Q: What does optB88-vdW give for Sb substituting for V in alpha-V2O5 (Pmmn) (1 in 8) (remark: doubtful: it includes the strain energy of another functional's geometry)?
A: The substitutional energy is 4.76 eV.

Task: estimate the DFT-r2SCAN result for B substituting for Al in NiAs-type AlAs (P63/mmc) (1 in 18).
Answer: substitutional energy 2.54 eV